We ran rev-vdW-DF2 on an ordered monolayer of the phosphonic acid C8H19O3P (R-PO(OH)2 → RPO3H* + ½ H2, R = octyl) on bare Cu(110) surface (3.72 molecules/nm², 1 per cell) (remark: this kind of calculation missed its lab check; such changes were mostly too negative; a thicker slab binds a little more weakly) and found that its overlayer-induced change in work function ΔW is -0.67 eV.

When a bilayer of SnSSe (S-Sn-Se from the bottom) sliding from AbC AbC to AbC BcA stacking (stacking notation starts at the bottom, capitals mark anions) is calculated with r2SCAN+rVV10 (remark: not checked against measurements), the sliding barrier out of AbC BcA stacking is 10.02 meV per unit cell and the τ_max for interlayer sliding out of AbC AbC stacking is 391 MPa.

We ran harmonic transition-state theory on optB88-vdW//rev-vdW-DF2 on SiBrI2* dissociation to SiBrI* and I* on Mo/Si-terminated t-MoSi2(110) (remark: the same calculation in rev-vdW-DF2 missed its lab check on barriers; further bonds break past the saddle) and found that its log10 of the forward rate coefficient in s⁻¹ at 200 °C is 11.3, its log10 of the forward rate coefficient in s⁻¹ at 300 °C is 11.5, its log10 of the forward rate coefficient in s⁻¹ at 400 °C is 11.6 and its log10 kb (s⁻¹ per site, unit coverages) at 300 °C is 9.4.

We ran r2SCAN+rVV10 on the reaction OH* → O* + H* (ligand's decomposition on a metal; following H2O → OH* + H) on bare Pt(111) (1.07 nm² cell) (remark: its electronic state is in doubt) and found that its d(O–H) at the TS (bond cleaved) is 1.62 angstrom and its lower bound on ν‡ (imaginary mode, absolute value) is 831 1/cm.

When non-centrosymmetric orthorhombic Pca21 HfO2 with S on 1.56% of the anion positions (at zero stress, Hf32O63S supercell without domain walls, tensor axes: 1 long axis, 3 along P (P = 0 in fluorite)) is calculated with GGA-PBEsol (remark: not checked against measurements), the stress-form piezoelectric constant (e33) is -1.42 C/m², the stress-form piezoelectric constant (e31) is -1.50 C/m², the stress-form piezoelectric constant (e32) is -1.42 C/m², the stress-form piezoelectric constant (e15) is -0.23 C/m² and the stress-form piezoelectric constant (e24) is 0.70 C/m².

We ran ωB97M-V//ωB97X-D3(BJ) on gaseous ZrH(iPr)3 (name: hydridotriisopropylzirconium) and found that its ΔE for cation relaxation from the neutral equilibrium structure to a rearranged structure is -0.91 eV.

When an O atom (bonded to 2 In and 2 Ga; 3.28 Å from the defect) at interstitial H (charge +1; as a hydroxyl; nearest metals In at 2.6 Å, In at 2.6 Å, In at 2.8 Å, Ga at 2.8 Å and Ga at 3.0 Å) in amorphous indium gallium oxide with an atomic In:Ga ratio of 2:1 is calculated with LAK on r2SCAN geometries (remark: such values missed their lab check; a learned potential made the glass), the C_Q (e²qQ/h) of ¹⁷O is 1.38 MHz.

When cyclo[C(CH3)(SiH)CHCHCHCH]* → (MeCp)* + SiH* on the Si-terminated ZrSi2(021) surface (axes c < a < b) is calculated with harmonic transition-state theory on r2SCAN+rVV10//rev-vdW-DF2 (remark: the same calculation in rev-vdW-DF2 missed its lab check on barriers), the log10 of the forward rate coefficient in s⁻¹ at 200 °C is 10.1, the log10 of the forward rate coefficient in s⁻¹ at 300 °C is 10.8, the log10 of the forward rate coefficient in s⁻¹ at 400 °C is 11.4 and the log10 kb (s⁻¹ per site, unit coverages) at 300 °C is 3.0.

We ran optB88-vdW//rev-vdW-DF2 on surface-bound AlClI3 on aluminum-terminated Ni2Al3(10-11) (remark: the same calculation in rev-vdW-DF2 missed its lab check; an adsorbate has partly split; some starts fell apart, so it may be short-lived) and found that its formation energy relative to Al(s), HCl(g), HI(g) and H2(g) is -7.57 eV.

When the reaction O-VO(OiPr)2* → O-VHO(OiPr)* + Me2C=O (β-hydride elimination; following O-H* + VO(OiPr)3 → O-VO(OiPr)2* + iPrOH; the grafted V is bonded to one O of the surface) on α-cristobalite SiO2(101) with 4.9 single Si-OH groups per nm² (1.63 nm² simulation cell) is calculated with HSE06-D3(BJ)//r2SCAN+rVV10 (remark: not checked against measurements), the activation energy Ea is 2.02 eV, the reverse barrier from the adsorbed products is 0.35 eV and the energetic span δE, max(Ej − Ei) with state j after state i, desorption included is 2.47 eV.

We ran ωB97M(2) with measured sublimation enthalpies on the reaction RuCp2(g) + 45/4 O2(g) → Ru(s) + 10 CO2(g) + 5/2 H2(g) + 5/2 H2O(g) (remark: the same calculation in ωB97M-V missed its lab check) and found that its reaction enthalpy at 298 K is -48.17 eV.

When a surface Hf atom (bonded to 3 O and 4 F, and to F of the adsorbate; 2.2 Å below the adsorbate-free surface's top heavy atom) beside intact adsorbed MoF6 on fluorinated (-111) facet of m-HfO2 (θ_F = 18.3 nm⁻²) (surface coverage 0.76 nm⁻²) is calculated with PBEsol ΔSCF on r2SCAN+rVV10 geometries (remark: its lab check passed, but had no case like this; the surface is metastable, as it has a lower form; a bond of the surface opens; less sure for a transition metal in a compound), the XPS chemical shift of Hf 4f7/2 from the substrate component is 1.03 eV.